Computed values

RhPdAs (space group P4/nmm)
functional: HISS
density of states N(E) averaged over approximately E_F ± 0.2 eV: 0.113 states/eV per atom
G_Hill: 59.52 GPa
aggregate Young's modulus Y (VRH): 160.5 GPa
stiffness matrix element C11: 239.8 GPa
stiffness matrix element C12: 133.6 GPa
stiffness matrix element C13: 130.1 GPa

HfTiNbSn (space group P4mm)
functional: r²SCAN
E_f: -0.28 eV/atom

Mo2ZrS3Te3 (space group P3m1), on the lattice of Hf2ZrS3Te3
functional: v2-sregTM
density of states N(E) averaged over approximately E_F ± 0.2 eV: 0.437 states/eV per atom
spin polarisation of the electronic states near the Fermi level: 51.67 %
largest single-site spin moment (m_max): 2.011 μB

Sc4HfTaCo6 (space group I4/mmm)
functional: r²SCAN
total magnetic moment per atom: 0.28 Bohr magnetons per atom

MgAl4As4Se (space group R3m)
functional: PET-OMAD-S+D3(BJ) (machine-learned potential)
E_f: -0.50 eV/atom

PdAuNiSn2 (space group P3m1)
functional: rMS-RPBEl
density of states N(E) averaged over approximately E_F ± 0.2 eV: 0.404 states/eV per atom

Ba2SrAl2MoO9 (space group P-3m1)
functional: PBEsol
polycrystalline shear wave velocity: 3.757 km/s
θ_D from elastic constants: 546.0 K

ScZnRhO4 (space group Imma), +0.75% (100) biaxial strain
functional: MACE-MPA-0 (machine-learned potential)
elastic strain energy: 0.904 meV per atom
mean in-plane stress σ_∥ (positive = tensile): 1.635 GPa

HgIn2Se2Te2 (space group C2)
functional: rMGGAC
hole conductivity effective mass (directional harmonic mean): 0.326 mₑ

Zr2CoNi (space group P2_1/m), at 8 GPa
functional: PET-OMAD-S (machine-learned potential)
min. optical phonon freq. at Γ (imag. as negative): 110.7 cm^-1

MgBeZn2Se4 (space group P3m1)
functional: PBEsol
average volume per atom: 21.9 A^3/atom

AgAl3 (space group C2/c), fixed CuAl3 cell
functional: N12
density of states N(E) averaged over approximately E_F ± 0.2 eV: 0.337 states/eV per atom

Hf2TaSe4Te2 (space group C2/m)
functional: rVV10
min. optical phonon freq. at Γ (imag. as negative): 52.08 cm^-1

Zr4RhCu (space group Cmmm), fixed Ti4RhCu cell
functional: HSE06
calculated band gap E_g: 0.00 eV

Al4GeHfO10 (space group Amm2), at 5 GPa
functional: PBEsol
average volume per atom: 10.2 A^3/atom

AlB3N4 (space group P-43m), -1.5% [110] uniaxial strain
functional: PBEsol on HSE06 bands + SOC
isotropically averaged electron mobility μ_e at room temperature: 883.2 cm²/(V s)
μ_n (∥ stress, 300 K): 761.4 cm²/(V s)
mean electron mobility transverse to the applied stress at room temperature: 944.1 cm²/(V s)
μ_h (300 K, directional average): 257.1 cm²/(V s)
longitudinal hole mobility μ_h (along the stress, T = 300 K): 504.5 cm²/(V s)
average hole mobility perpendicular to the stress at room temperature: 133.3 cm²/(V s)

Mg3MoP4 (space group Pmn2_1), +0.5% [100] uniaxial strain
functional: HSE06
remark: without LO-TO splitting
top zone-centre optical mode: 436 cm^-1

Nb3W (space group Pm-3n)
functional: HSE06
density of states N(E) averaged over approximately E_F ± 0.2 eV: 1.042 states/eV per atom

RbKAuP (space group P2_1/m)
functional: r²SCAN
hole conductivity effective mass (directional harmonic mean): 1.631 mₑ

AlSiTe3 (space group C2/m), fixed InSiTe3 cell
functional: r2SCAN+rVV10
average nearest-neighbour interatomic distance: 2.562 Å
average distance from the Al site to its 6 nearest neighbors: 2.884 Å

Ga2Al2PN3 (space group Pmm2)
functional: PBEsol
average volume per atom: 12.8 A^3/atom

SrCa2Ga (space group P4/mmm)
functional: LDA
remark: doubtful
average Fermi velocity: 3.236 10⁵ m/s

Hf2MoPt (space group Fm-3m)
functional: LAK
E_f: -0.69 eV/atom

BaIr2Ni (space group R-3m)
functional: PBEsol
remark: without LO-TO splitting
top zone-centre optical mode: 241 cm^-1